Calculated properties

Q: What does r2SCAN give for LiCaAlP2 in Pmmm (-2.25% biaxial strain in the (001) plane)?
A: The density of states N(E) averaged over approximately E_F ± 0.2 eV is 0.474 states/eV per atom.

Task: estimate the AM05 result for Cd3B2Pb3C2 in P-6m2 (on the lattice of Cd3B2Sn3C2).
Answer: density of states N(E) averaged over approximately E_F ± 0.2 eV 0.358 states/eV per atom

Q: What does LAK give for Co₃PtSi₄ in R3?
A: The density of states N(E) averaged over approximately E_F ± 0.2 eV is 0.432 states/eV per atom.

Task: estimate the LDA result for hexagonal dicobalt germanide (pressure: 10 GPa).
Answer: density of states N(E) averaged over approximately E_F ± 0.2 eV 1.018 states/eV per atom

Task: estimate the optB88-vdW result for MnCoPtNi in Pmmm.
Answer: density of states N(E) averaged over approximately E_F ± 0.2 eV 1.094 states/eV per atom, electron spin polarization in an energy window around E_F 35.00 % and largest local magnetic moment (spin contribution) 2.845 μ_B

Task: estimate the MS2 result for GeSi₂C₃ in P3m1.
Answer: density of states N(E) averaged over approximately E_F ± 0.2 eV 0.230 states/eV per atom

Q: What does PBE give for NbTaW2 in P4/mmm?
A: The density of states N(E) averaged over approximately E_F ± 0.2 eV is 0.648 states/eV per atom and the Fermi-surface average of v_F is 7.029 10⁵ m/s.

Task: estimate the rev-vdW-DF2 result for ordered InTe₀.₅Se₀.₅ in P4/mmm (pressure: 3 GPa) (remark: doubtful: the k-mesh, or the interpolation on it, may be too coarse).
Answer: density of states N(E) averaged over approximately E_F ± 0.2 eV 0.487 states/eV per atom and Fermi-surface average of v_F 6.916 10⁵ m/s

Q: What does GFN1-xTB (tight binding) give for NbPt2Se6 in P-3m1 (+1.8% shear strain between [1-100] and [0001])?
A: The density of states N(E) averaged over approximately E_F ± 0.2 eV is 1.035 states/eV per atom, the energy relative to the unstrained structure is -13.98 meV per atom and the τ is -1.035 GPa.

Task: estimate the r²SCAN+rVV10 result for TaNb₂C₃ in Immm (+1.5% shear, axes [010] and [100]).
Answer: density of states N(E) averaged over approximately E_F ± 0.2 eV 0.319 states/eV per atom

Q: What does LAK give for CsCl-type RhIn?
A: The density of states N(E) averaged over approximately E_F ± 0.2 eV is 0.501 states/eV per atom, the ħω_p (directional average) is 4.957 eV and the ⟨ρλ⟩ (orientational average) is 14.24 10⁻¹⁶ Ω m².

Q: What does PBE give for Fe₂Ni₂N in Cmmm?
A: The density of states N(E) averaged over approximately E_F ± 0.2 eV is 1.031 states/eV per atom, the electron spin polarization in an energy window around E_F is -42.83 % and the largest local magnetic moment (spin contribution) is 2.179 μ_B.

Task: estimate the PBE result for WNb₂C₃ in P3̄m1 (pressure: 2.5 GPa).
Answer: density of states N(E) averaged over approximately E_F ± 0.2 eV 0.409 states/eV per atom

Task: estimate the PBE result for Li₂MnCoAs₂ in P4̄m2 ((001)-plane biaxial strain: +2.4%) (remark: doubtful).
Answer: density of states N(E) averaged over approximately E_F ± 0.2 eV 0.538 states/eV per atom, electron spin polarization in an energy window around E_F 3.32 %, largest local magnetic moment (spin contribution) 2.503 μ_B, energy relative to the unstrained structure 5.965 meV per atom and half-trace of the in-plane stress tensor (compression negative) 2.687 GPa

Task: estimate the PBEsol result for SnTiN2 in R-3m (at 15 GPa).
Answer: density of states N(E) averaged over approximately E_F ± 0.2 eV 0.173 states/eV per atom and Fermi-surface average of v_F 2.765 10⁵ m/s

Q: What does PW91 give for PtAuNi2Si4 in Pm?
A: The density of states N(E) averaged over approximately E_F ± 0.2 eV is 0.384 states/eV per atom.

Task: estimate the PBE+D3(BJ) result for InSn in P6₃/mmc ((112̄0)-plane biaxial strain: -0.5%) (remark: doubtful).
Answer: density of states N(E) averaged over approximately E_F ± 0.2 eV 0.563 states/eV per atom and Fermi-surface average of v_F 10.60 10⁵ m/s

Q: What does revPBE give for TaVN₂ in P4/mmm (pressure: 2.5 GPa)?
A: The density of states N(E) averaged over approximately E_F ± 0.2 eV is 0.724 states/eV per atom.

Q: What does PW91 give for SiC (silicon carbide) in P6̄m2?
A: The density of states N(E) averaged over approximately E_F ± 0.2 eV is 0.287 states/eV per atom and the Fermi-surface average of v_F is 10.79 10⁵ m/s.

Q: What does rev-vdW-DF2 give for NbWS3Se in P3m1 (+3% biaxial strain in the (0001) plane)?
A: The density of states N(E) averaged over approximately E_F ± 0.2 eV is 0.493 states/eV per atom, the energy relative to the unstrained structure is 24.65 meV per atom and the half-trace of the in-plane stress tensor (compression negative) is 6.678 GPa.

Task: estimate the PBEsol result for Mo₃CrN₄ in P3̄m1 (under uniaxial strain of +1.6% in the [11̄00] direction, other dimensions fixed).
Answer: density of states N(E) averaged over approximately E_F ± 0.2 eV 0.577 states/eV per atom, energy relative to the unstrained structure 4.548 meV per atom and axial stress under uniaxial loading (tensile positive) 9.489 GPa

Q: What does PBE give for Cu2MnSnO4 in I-42m (remark: doubtful)?
A: The density of states N(E) averaged over approximately E_F ± 0.2 eV is 0.376 states/eV per atom and the electron spin polarization in an energy window around E_F is 63.58 %.

Experimentally, Fe0.5Ni0.5 (alloy, Fm-3m) has an ordered moment of 2.54 μB (single crystal, for Fe, 300 K, disordered, neutron scattering).
Task: estimate the PBE result for NiFe in P2/m.
Answer: density of states N(E) averaged over approximately E_F ± 0.2 eV 0.809 states/eV per atom, electron spin polarization in an energy window around E_F -59.05 % and largest local magnetic moment (spin contribution) 2.654 μ_B

Task: estimate the PBEsol+SOC result for Ca₂Mg₂HfScGe₄ in Amm2 ((001) in-plane biaxial strain of +1.6%, no out-of-plane cell relaxation).
Answer: density of states N(E) averaged over approximately E_F ± 0.2 eV 0.363 states/eV per atom